Simulation summary

formula  space group  case  method  remark  result  experiment
CaPt3O6  Immm  -  Boltzmann equation in r²SCAN  without scattering by electrons  ratio of largest to smallest principal lattice thermal conductivity at 300 K from the phonon Boltzmann equation at the r²SCAN level 5.34; lowest directional κL at 300 K (r2SCAN, phonon BTE) 6.93 W m⁻¹ K⁻¹; κl,avg (300 K, phonon BTE, r2SCAN) 18.47 W m⁻¹ K⁻¹  -
Zn3Se2S  Cc, monoclinic  -  Boltzmann equation in r²SCAN  -  ratio of largest to smallest principal lattice thermal conductivity at 300 K from the phonon Boltzmann equation at the r²SCAN level 1.14; lowest directional κL at 300 K (r2SCAN, phonon BTE) 13.69 W m⁻¹ K⁻¹; r2SCAN BTE mode-averaged phonon linewidth normalized by frequency at 300 K 1.22 %; average lattice thermal conductivity at 300 K (r2SCAN) 14.6 W m⁻¹ K⁻¹  -
monoclinic Cu2GeS3  -  -  Boltzmann equation in r²SCAN  -  ratio of largest to smallest principal lattice thermal conductivity at 300 K from the phonon Boltzmann equation at the r²SCAN level 1.12; lowest directional κL at 300 K (r2SCAN, phonon BTE) 5.69 W m⁻¹ K⁻¹; r2SCAN BTE mode-averaged phonon linewidth normalized by frequency at 300 K 3.46 %; κl,avg (300 K, phonon BTE, r2SCAN) 6.01 W m⁻¹ K⁻¹  thermal conductivity 1.2 W/(m K) (polycrystal, 298 K)
GdSiBO5  P21/c, monoclinic  -  Boltzmann equation in r²SCAN  without scattering by spins  ratio of largest to smallest principal lattice thermal conductivity at 300 K from the phonon Boltzmann equation at the r²SCAN level 1.30; lowest directional κL at 300 K (r2SCAN, phonon BTE) 5.30 W m⁻¹ K⁻¹; average lattice thermal conductivity at 300 K (r2SCAN) 6.1 W m⁻¹ K⁻¹  -
ordered In0.875Ga0.125P  F-43m, cubic  -  Boltzmann equation in r²SCAN+rVV10  -  ratio of largest to smallest principal lattice thermal conductivity at 300 K from the phonon Boltzmann equation at the r²SCAN level 1.00; lowest directional κL at 300 K (r2SCAN, phonon BTE) 42.55 W m⁻¹ K⁻¹; r2SCAN BTE mode-averaged phonon linewidth normalized by frequency at 300 K 0.28 %; κl,avg (300 K, phonon BTE, r2SCAN) 42.55 W m⁻¹ K⁻¹  -
Ta9Ir8AuGa2Ge7  Imm2  -  Boltzmann equation in r²SCAN  -  ratio of largest to smallest principal lattice thermal conductivity at 300 K from the phonon Boltzmann equation at the r²SCAN level 1.40; lowest directional κL at 300 K (r2SCAN, phonon BTE) 17.17 W m⁻¹ K⁻¹; r2SCAN BTE mode-averaged phonon linewidth normalized by frequency at 300 K 0.20 %; average lattice thermal conductivity at 300 K (r2SCAN) 19.5 W m⁻¹ K⁻¹  -
Cu2CdP8  C2/c, monoclinic  -  Boltzmann equation in r²SCAN+rVV10  without scattering by electrons; metallic, and in good metals electrons carry most of the heat; the lattice part leaves out scattering by electrons, so may be too high  ratio of largest to smallest principal lattice thermal conductivity at 300 K from the phonon Boltzmann equation at the r²SCAN level 1.57; lowest directional κL at 300 K (r2SCAN, phonon BTE) 0.83 W m⁻¹ K⁻¹; κl,avg (300 K, phonon BTE, r2SCAN) 1.01 W m⁻¹ K⁻¹  -
Th3As4  Pnma, orthorhombic  -  Boltzmann equation in r²SCAN  without scattering by electrons; metallic, and in good metals electrons carry most of the heat; the lattice part leaves out scattering by electrons, so may be too high  ratio of largest to smallest principal lattice thermal conductivity at 300 K from the phonon Boltzmann equation at the r²SCAN level 2.07; lowest directional κL at 300 K (r2SCAN, phonon BTE) 1.13 W m⁻¹ K⁻¹; κl,avg (300 K, phonon BTE, r2SCAN) 1.54 W m⁻¹ K⁻¹  Th3As4 (I-43d): thermal conductivity 5.44 W/(m K)
CsAuAl2Te4  C2/c, monoclinic  temperature: 300  Boltzmann equation in r²SCAN  -  ratio of largest to smallest principal lattice thermal conductivity at 300 K from the phonon Boltzmann equation at the r²SCAN level 1.35; average frequency-normalised phonon broadening at 300 K at the r2SCAN level 6.6 %; relative coherence contribution to the lattice thermal conductivity at 300 K (r2SCAN) 70 %  -
Mg8CuAg7Sb8  F-43m, cubic  -  Boltzmann equation in r²SCAN+rVV10  without scattering by electrons; metallic, and in good metals electrons carry most of the heat; the lattice part leaves out scattering by electrons, so may be too high  ratio of largest to smallest principal lattice thermal conductivity at 300 K from the phonon Boltzmann equation at the r²SCAN level 1.00; lowest directional κL at 300 K (r2SCAN, phonon BTE) 2.53 W m⁻¹ K⁻¹; κl,avg (300 K, phonon BTE, r2SCAN) 2.53 W m⁻¹ K⁻¹  -
GdLuO3  Pba2, orthorhombic  -  Boltzmann equation in r²SCAN  without scattering by spins  ratio of largest to smallest principal lattice thermal conductivity at 300 K from the phonon Boltzmann equation at the r²SCAN level 1.00; lowest directional κL at 300 K (r2SCAN, phonon BTE) 10.05 W m⁻¹ K⁻¹; average lattice thermal conductivity at 300 K (r2SCAN) 10.1 W m⁻¹ K⁻¹  -
V5Se2S6  C2/m, monoclinic  -  Boltzmann equation in r²SCAN  without scattering by spins  ratio of largest to smallest principal lattice thermal conductivity at 300 K from the phonon Boltzmann equation at the r²SCAN level 1.83; lowest directional κL at 300 K (r2SCAN, phonon BTE) 5.63 W m⁻¹ K⁻¹; average lattice thermal conductivity at 300 K (r2SCAN) 8.41 W m⁻¹ K⁻¹  -